Simulation summary

Compound; Symmetry; Functional; Remark; Magnetic moment per atom [Bohr magnetons per atom]
VBa2Si2O8; P4bm; r2SCAN; the magnetic order is undecided; 0.00
holmium nickel silicide Ho3Ni2Si3; Cmcm; r2SCAN; 4f moments left out; 0.00
Ra5Sb2O2; P4/mmm; r²SCAN+rVV10; -; 0.00
tin selenide Sn3Se4; Pbam; r²SCAN+rVV10; -; 0.00
Cu2LiSbS4; I-4; r²SCAN+rVV10; -; 0.00
thallium manganese fluoride TlMnF6; P-1; r²SCAN+U; -; 0.00
intermetallic MnIn4; Im-3m; r2SCAN; -; 0.00
titanium gallium carbide Ti6Ga2C; P4/mmm; r2SCAN; -; 0.00
Rb2PO3F; Pnma; r2SCAN; -; 0.00
intermetallic Ti3Mn2Rh; P4/mmm; r2SCAN; -; 0.11
Sb3Te2S2; C2/m; r²SCAN+rVV10; -; 0.00
Ca2Sr2P2O; I4/mmm; r2SCAN; -; 0.00
rubidium tin sulfide RbSnS3; P-1; r²SCAN+rVV10; -; 0.00
barium gallium telluride BaGa2Te4; P4/nbm; r²SCAN+rVV10; -; 0.00
calcium beryllium phosphide CaBe2P2; P-3m1; r2SCAN; -; 0.00
calcium molybdenum oxide Ca2MoO5; P1; HSE06; -; 0.00
C3H5NS2; P-1; r²SCAN+rVV10; -; 0.00
Bi4SeS2; R-3m; r²SCAN+rVV10; -; 0.00
CrTe5; P2/m; r2SCAN; the magnetic order is undecided; 0.00
cesium sodium iron oxide CsNa2FeO3; Cmcm; r²SCAN+U; -; 0.00
hafnium molybdenum nitride HfMoN2; Pnma; r2SCAN; -; 0.00
intermetallic HfNiAl; P-62m; r2SCAN; -; 0.00
strontium calcium phosphide SrCa2P2; P-3m1; r2SCAN; -; 0.00
cobalt germanide Co2Ge; P-3m1; r2SCAN; -; 0.79
magnesium aluminum sulfide MgAl2S4; Pnma; r2SCAN; -; 0.00
palladium sulfide Pd2S3; Pmmn; rev-vdW-DF2; -; 0.00
CaRuO4; P-1; HSE06; -; 0.00
intermetallic PrMgRh; Pnma; r²SCAN+rVV10; 4f moments left out; 0.00
europium indium oxide Eu3InO; Pm-3m; r2SCAN; the magnetic order is undecided; 0.00
titanium vanadium oxide TiV2O4; Imma; r²SCAN+U; -; 0.43
calcium rhodium phosphide Ca5Rh19P12; P-62m; r2SCAN; -; 0.00
zinc-blende CoO; F-43m; r2SCAN; -; 0.00